Calculated properties

WC predicts that a neutral bismuth antisite on the barium site in tetragonal Ba4BiP in P4/mmm, #123 (24-site supercell, all Δμ = 0 relative to the elemental phases) (remark: doubtful: it includes the strain energy of another functional's geometry) has a formation energy E_f of -1.87 eV. r2SCAN predicts that a neutral Pt-on-Sn antisite in Pt7Sn in Fm-3m (32-atom cell, Pt-rich) (remark: doubtful) has a formation energy E_f of 0.18 eV.